Calculated properties

formula  case  functional  remark  energy with respect to the bulk monoclinic (P21/c) phase and isolated HF and H<sub>2</sub>O molecules at 0 K [meV per cation]
unsupported 8-cation-layer (011) slab cleaved from ferroelectric o-Hf<sub>0.5</sub>Zr<sub>0.5</sub>O<sub>2</sub> (Pca21)  polar axis c, Hf and Zr in alternate planes, with 3 × (O replaced by 2 F) on each face per 37 Å² cell  LDA on r2SCAN+rVV10 geometries  not checked against measurements; includes the effect of the field from its faces' net charge  -205.4